| Crystal | Symmetry | Case | Theory | Remark | Result | measured |
|---|---|---|---|---|---|---|
| C7H8N4S | P21 | - | GW (G0W0@r²SCAN) | - | calculated lowest direct bandgap 5.145 eV | - |
| ScPS4 | P-1 | -0.75% biaxial strain in the (001) plane | DFT (LDA) | - | calculated lowest direct bandgap 1.703 eV | - |
| B4N2PAs | Pmm2 | - | HSE06+D3(BJ) | - | calculated lowest direct bandgap 1.321 eV | - |
| ordered CuI0.75Cl0.25 | P-43m, cubic | -1.5% biaxial strain in the (001) plane | B3PW91 | doubtful: differences from other cells or methods may come from unequal k-meshes, smearings or other settings | calculated lowest direct bandgap 2.597 eV | - |
| HfZr2S3Se3 | R3, rhombohedral | - | B3LYP | - | calculated lowest direct bandgap 2.439 eV; median optical transition energy 5.359 eV | - |
| RbNiO6I | P312 | on the lattice of KNiO6I | LC-ωPBE | - | calculated lowest direct bandgap 8.555 eV | - |
| AlAsSSe3 | P1 | -0.8% uniaxial strain along [010] | DFT-HSE06 | - | calculated lowest direct bandgap 2.164 eV; strain energy E_s 0.105 meV per atom; longitudinal stress in uniaxial tension (+) or compression (−) -0.143 GPa | - |
| aluminum oxide | C2/m, monoclinic | - | DFT-HSE06 | - | calculated lowest direct bandgap 6.525 eV | Al2O3 (α, R-3c): band gap 8.7 eV (single crystal) |
| 3R-tungsten disulphide | R3m, rhombohedral | - | r²SCAN+D3(BJ) | - | calculated lowest direct bandgap 1.968 eV | smallest direct gap 2.06 eV (3R, 77 K, A exciton transition energy, exciton binding not added) |
| MgHg2ZnTe4 | P-4m2, tetragonal | - | DFT-HSE06 | - | calculated lowest direct bandgap 1.126 eV; hole effective mass m_h* harmonically averaged over directions 0.190 m_0 | - |
| AGSe | Ibam, orthorhombic | - | rev-vdW-DF2 | - | calculated lowest direct bandgap 1.143 eV | AgGaSe2 (I-42d): band gap 1.83 eV |
| ordered In0.875Al0.125Sb | Amm2, orthorhombic | - | DFT-HSE06 | - | calculated lowest direct bandgap 0.500 eV | - |